DFT results

[r2SCAN] Pd4Ag5 in Immm, +3% biaxial strain in the (100) plane, other dimensions held: mean density of states in a window of roughly ±0.2 eV centred on E_F = 0.407 states/eV per atom, ΔE vs. the undeformed cell = 25.00 meV per atom, average in-plane stress (tensile positive) = 7.507 GPa
[AM05] Ti2Cr2N3 in I4/mmm: mean density of states in a window of roughly ±0.2 eV centred on E_F = 0.604 states/eV per atom